DFT results

formula, symmetry, case, method, remark, result
bixbyite indium oxide, -, "oxygen self-interstitial, charge +1, C1 symmetry, local vibrational mode: the only one, mainly a stretch of O-O", r²SCAN, -, fractional contribution of the defect's oxygen atom to the kinetic energy of the mode 0.50; mode kinetic energy fraction on O at 1.36 Å from the defect's O 0.49; angle between ⟨110⟩ and the displacement of the defect O atom 16 deg
pentatungsten trisilicide (W5Si3), No. 140, "silicon-on-tungsten antisite defect, crystallographic W site with multiplicity 4 and Wyckoff letter b", LAK + defect scattering theory, not checked against measurements; spin-orbit coupling would change it, "average residual resistivity per at.% over crystal directions, dilute limit 31.5 μΩ cm per at.%"
the (321) twin boundary in rutile TiO2, -, -, r²SCAN, not checked against measurements; may depend on the cell's size; a lower structure may exist; the cut leaves faces that lie above the crystal's plain ones; the boundary is a wide layer, work of separation into two free surfaces 1.76 J m⁻²
amorphous InGaZnO_x (In/Ga/Zn molar ratio 1/1/4), -, "O atom (bonded to 1 In, 1 Ga and 2 Zn; 3.93 Å from the defect) at interstitial H (charge +1; as a hydroxyl; nearest metals Zn at 2.4 Å, Ga at 2.5 Å, Zn at 2.7 Å, Zn at 2.7 Å and Zn at 2.7 Å)", r²SCAN, "not checked against measurements; a learned potential made the glass; includes a lasting rearrangement of the glass; without the cell's charged background, about 0.2 eV higher per unit of positive charge; with the core hole its sign may differ", "O 1s XPS binding energy shift (initial-state approximation) referenced to the mean of all O sites in the defect-free film -0.07 eV; initial-state contribution to the O 1s binding energy shift, referenced to the same atom with no defect present 0.12 eV"
gallium nitride (GaN), -, "germanium atom occupying a gallium lattice site neighboring a vacant gallium site, charge +1, spin 3/2, about C1 symmetry, nucleus: Ga with 4 N at 1.93 to 1.94 Å, 1.94 Å from the atom with the most spin", r2SCAN on HSE06 geometries, the ground state is unsure, e²qQ/h for ⁶⁹Ga 9.62 MHz; local spin population from Voronoi analysis -0.004 electrons
gaseous Si(SiH3)Cl3, -, -, PBE0-D3(BJ), -, "Si-Si distance (centre to ligand) 2.330 Å; d(Si-Cl), centre to ligand 2.044 Å; partial charge on the central Si from IAO population analysis 0.87 e; net Bader charge on the Si center 1.75 e"
"methylated amorphous SiO2 (a model of SiOCH), with 2.8 Si-CH3 and 1.4 OH per nm²", -, "Si3H8 adsorbed, 1.45 nm² cell", r2SCAN+rVV10, not checked against measurements; one patch of a glass that a learned potential made; the slab may have a lower form, molecular adsorption energy (negative if bound) -0.48 eV
bare (110)-oriented tungsten surface, -, "surface W atom (bonded to H and 10 W; level with the adsorbate-free surface's top heavy atom; one of 2 alike) beside reacted MeSH (split into CH3S (on W) and H (on W)), coverage = 0.88/nm2", r2SCAN ΔSCF on r2SCAN+rVV10 geometries, "its lab check passed, but had no case like this; other products may be lower", BE(W 4f7/2) relative to the Fermi edge with single-line experimental calibration 31.20 eV; EB(W 4f7/2) − EB(substrate W 4f7/2) -0.19 eV; initial-state component of the W 4f7/2 binding energy shift with respect to the substrate line -0.05 eV; final-state component of the W 4f7/2 CLS (referenced to the substrate line) -0.14 eV
Σ3 (552)/(112)[1-10] ATGB of CsCl-type RuAl, -, -, PBEsol, not checked against measurements, work of separation into two free surfaces 4.16 J m⁻²
CoSi(100) slab with one C atom substituted at the Co site 0.9 Å below its Co/Si-terminated surface, -, C does not stay on-site when relaxed, r2SCAN+rVV10 on rescaled rev-vdW-DF2 geometries, the same calculation in rev-vdW-DF2 missed its lab check on pure metals; the slab may have a lower magnetic state; the clean slab may be magnetic, "energy of substituting carbon from gaseous CH4 less 2 H2 for cobalt, with the removed atom going to ferromagnetic solid cobalt 4.09 eV"
interstitial N at the metastable form of the coincidence interface of IrAl(110) with O-terminated α-quartz SiO2(0001), -, "optimal segregation site, A = 1.27 nm² per solute, coincidence lattice of 10:6 surface meshes, azimuthal rotation 0°, SiO2 strained by 1.4% and -0.6%", r²SCAN, "an idealized interface, with no sites tried inside the SiO2; the partner has distorted; the clean interface may be only metastable; the host has moments that may be an artifact", minimum N-Ir distance from the solute 1.84 Å; Bader charge of solute N -0.77 e; Voronoi volume of the N solute 15.6 Å³
gallium arsenide (GaAs), No. 186, I2 stacking fault on (0001), HSE06 on r2SCAN geometries, -, "potential energy offset for electrons across the fault, cation-face side minus anion-face side -0.004 eV"
BH2N(C(CH3)(NCH3))(CH3)/Co(0001), -, -, rev-vdW-DF2, -, smallest bond length between B of the adsorbate and Co of the surface 2.05 Å; smallest bond length between H of the adsorbate and Co of the surface 1.71 Å; smallest bond length between N of the adsorbate and Co of the surface 2.02 Å; d(B–H) in the adsorbate 1.29 Å; d(B–N) in the adsorbate 1.52 Å; longest N-C bond length in the adsorbate 1.48 Å
"Ti(CH3NCH2)–TiSi2(131) adsorption system (Strukturbericht C54 substrate, Si/Ti termination, Miller indices in the a < b < c setting)", -, -, RPBE//rev-vdW-DF2, the same calculation in rev-vdW-DF2 missed its lab check, "ΔE_form (ref. Ti(s), CH4(g), NH3(g), H2(g)) 1.79 eV"
a free-standing (010) film of 6 cation layers cut from monoclinic (P21/c) Hf0.5Zr0.5O2, -, "Hf and Zr in alternate planes, at -3% biaxial strain, bare", r2SCAN+rVV10, not checked against measurements, CN_eff (cation layer 1 from the higher-E_vac side) 5.2; CN_eff (cation layer 2 from the higher-E_vac side) 6.4; CN_eff (cation layer 3 from the higher-E_vac side) 6.6; CN_eff (cation layer 4 from the higher-E_vac side) 6.6; CN_eff (cation layer 5 from the higher-E_vac side) 6.4; CN_eff (cation layer 6 from the higher-E_vac side) 5.2
the reaction CHCO* → CH* + CO* on Rh(211), -, -, RPBE//rev-vdW-DF2, -, forward activation barrier from the adsorbed reactant 0.30 eV
YAl3N4, Cm, "Ru on Al's site, an ordered alloy, on the 2a site with 4 N neighbours at a mean 1.95 Å", DD-RSH-CAM, less sure for a partly filled d or f shell, (3+/2+) level relative to the valence band maximum 0.90 eV; (3+/2+) level's depth below the conduction band minimum 3.36 eV; (2+/1+) level relative to the valence band maximum 1.23 eV; (2+/1+) level's depth below the conduction band minimum 3.04 eV; (1+/0) level relative to the valence band maximum 2.27 eV; (1+/0) level's depth below the conduction band minimum 2.00 eV
gaseous Hnacnac⁺, -, "doublet, cation of: N,N'-dimethyl-2,4-pentanediimine (enamine)", ωB97X-D3(BJ), -, shortest carbon–hydrogen bond length 1.092 Å; maximum bond length d_max(C–H) 1.104 Å; shortest distance between two bonded carbon atoms 1.441 Å; C-C bond length (max.) 1.507 Å; shortest carbon–nitrogen bond length 1.303 Å; maximum bond length d_max(C–N) 1.458 Å
gas-phase ion-pair formation e⁻ + B(NMe2)2 → B(NMe2)⁺ + NMe2⁻ + e⁻, -, -, r2SCAN-D4//ωB97X-D3(BJ), not checked against measurements, thermodynamic energy threshold E_thr at 0 K 11.04 eV
"F⁻ formation from gaseous TiF4(CO) by electron-induced ion-pair dissociation, leaving TiF3(CO)⁺", -, -, ωB97M-V//ωB97X-D3(BJ), not checked against measurements, thermodynamic energy threshold E_thr at 0 K 10.37 eV
"h-BN-like GaN with 8.33% La substitution on the cation sublattice, layers constrained to be planar", -, "pinned to the wurtzite polymorph's (0001) surface mesh, biaxial in-plane strain of -1%, cation disorder from a single Ga44La4N48 SQS", LDA, not checked against measurements, cell parameter a 3.190 Å; lattice constant c 5.520 Å
gas-phase ion-pair formation e⁻ + SeH(vinyl) → SeH⁻ + C2H3⁺ + e⁻, -, -, r2SCAN-D4//ωB97X-D3(BJ), not checked against measurements, thermodynamic energy threshold E_thr at 0 K 9.61 eV
amorphous InGaZnO_x (In/Ga/Zn molar ratio 2/2/1), -, "O atom (bonded to 2 In and 1 Ga; 2.71 Å from the defect) at interstitial H (charge -1; as H on metal; nearest metals In at 1.8 Å, In at 2.1 Å, Ga at 3.3 Å, Zn at 3.4 Å and In at 3.6 Å)", r²SCAN, such values missed their lab check; a learned potential made the glass; usually not the lowest form at this charge, ¹⁷O quadrupole coupling constant (C_Q) 5.16 MHz; EFG asymmetry parameter η 0.46
"SiH2I2* -> SiH2I* + I* on RhSi(011) with the MnP structure, Si-terminated, in the b < a < c setting", -, -, rev-vdW-DF2, not checked against measurements, reaction energy with each species adsorbed separately -1.65 eV